Computed values

At the DD-PBE0 on HSE06 geometries level, a substitutional gold impurity adjacent to a substitutional aluminum impurity in Si (charge -1, spin 1/2, about Cs symmetry, nucleus: Si with 3 Si at 2.32 to 2.37 Å and 1 Au at 2.40 Å, with the most spin, mean of 2 alike) (remark: the isotropic part lacks core polarization) shows an isotropic ²⁹Si hyperfine coupling a of -77.0 MHz and an axial ²⁹Si hyperfine coupling b (A∥ = a + 2b) of -20.3 MHz.
According to PBEsol on HSE06 geometries, gold on the silicon site in quartz (SiO₂) (No. 154) (charge 0, spin 1/2, about C1 symmetry, nucleus: Si with 4 O at 1.60 to 1.65 Å, 1.65 Å from the atom with the most spin) (remark: the isotropic part lacks core polarization) has an isotropic ²⁹Si hyperfine coupling a of 9.23 MHz and an axial ²⁹Si hyperfine coupling b (A∥ = a + 2b) of -0.41 MHz.
According to HSE06, Cr on Si's site in 4H-SiC (P63mc) (4H polytype, charge 0, spin 1, on the quasi-cubic site of Si, about C3v symmetry, nucleus: Si with 4 C at 1.88 to 1.90 Å, 3.12 Å from the atom with the most spin, mean of 3 alike) (remark: the isotropic part lacks core polarization) has an isotropic ²⁹Si hyperfine coupling a of -13.0 MHz and an axial ²⁹Si hyperfine coupling b (A∥ = a + 2b) of -1.11 MHz.
At the DD-PBE0 on HSE06 geometries level, a platinum interstitial defect in β-Si₃N₄ (No. 176) (charge -1, spin 1/2, about C3h symmetry, nucleus: Si with 4 N at 1.73 to 1.74 Å, 6.06 Å from the atom with the most spin, mean of 6 alike) (remark: this charge is never the stable one; the isotropic part lacks core polarization) shows an isotropic ²⁹Si hyperfine coupling a of -1.34 MHz and an axial ²⁹Si hyperfine coupling b (A∥ = a + 2b) of -0.05 MHz.